Calculated properties

Task: estimate the r2SCAN meta-GGA result for Mg4FePt5Pd4 (Cc, no. 9) (far pair).
Answer: density of electronic states g(E) within roughly 0.4 eV on either side of the Fermi level 0.510 states/eV per atom, electron spin polarization in an energy window around E_F -23.67 %, total magnetization of the cell 8.038 μB, highest spin magnetic moment among all atomic sites 3.475 μB and pair interaction energy (negative = attractive) 0.155 eV

Q: What does r2SCAN+SOC give for TiPd4Au3 (I4/mmm, no. 139)?
A: The density of electronic states g(E) within roughly 0.4 eV on either side of the Fermi level is 0.500 states/eV per atom.

Task: estimate the DFT-LDA result for the Va_Al^{×} defect in ordered In0.5Al0.5P0.5Sb0.5 (P21/m, no. 11) (32-atom cell).
Answer: density of electronic states g(E) within roughly 0.4 eV on either side of the Fermi level 0.376 states/eV per atom

Q: What does r2SCAN+D3(BJ) give for the Cl_S defect (next to 2 Ta and 1 V) in Ta2MoVS8 (Pmm2, no. 25) (12.5% Cl)?
A: The density of electronic states g(E) within roughly 0.4 eV on either side of the Fermi level is 0.370 states/eV per atom, the electron spin polarization in an energy window around E_F is -9.00 %, the total magnetization of the cell is 0.927 μB and the highest spin magnetic moment among all atomic sites is 0.876 μB.

Q: What does r2SCAN+rVV10 give for titanium diboride (P-3m1, no. 164)?
A: The density of electronic states g(E) within roughly 0.4 eV on either side of the Fermi level is 0.129 states/eV per atom.

Q: What does HSE06 hybrid DFT give for the Zn_Mg defect (site 3 of 3) in Mg5In (C2/m, no. 12) (1 in 45) (remark: doubtful)?
A: The density of electronic states g(E) within roughly 0.4 eV on either side of the Fermi level is 0.336 states/eV per atom.

Q: What does HISS give for a neutral Ag-on-Y antisite in Y2AgGe2 (P4/mbm) (30-atom cell)?
A: The density of electronic states g(E) within roughly 0.4 eV on either side of the Fermi level is 0.326 states/eV per atom.

Q: What does GGA-PBEsol give for the Si_Ga defect in Sc3Rh4Ga (R-3m, no. 166) (1 in 4)?
A: The density of electronic states g(E) within roughly 0.4 eV on either side of the Fermi level is 0.401 states/eV per atom.

Task: estimate the rev-vdW-DF2 result for Y6Rh5Ga (Immm).
Answer: density of electronic states g(E) within roughly 0.4 eV on either side of the Fermi level 0.567 states/eV per atom

Q: What does HSE06 hybrid DFT give for Pt substituting for Pd (site 2 of 3) in Pd3Au2Cu3 (Pmmm) (1 in 12)?
A: The density of electronic states g(E) within roughly 0.4 eV on either side of the Fermi level is 0.304 states/eV per atom.

Task: estimate the optB88-vdW result for a neutral Rh vacancy (12-fold site) in Y3Rh9Sn3Si2 (P-62m) (34-atom cell).
Answer: density of electronic states g(E) within roughly 0.4 eV on either side of the Fermi level 0.345 states/eV per atom

Q: What does r2SCAN meta-GGA give for the Cd_Al defect in Fe2AlB2 (P4/mbm, no. 127) (1 in 6)?
A: The density of electronic states g(E) within roughly 0.4 eV on either side of the Fermi level is 0.240 states/eV per atom, the electron spin polarization in an energy window around E_F is 6.21 %, the total magnetization of the cell is 16.97 μB and the highest spin magnetic moment among all atomic sites is 1.541 μB.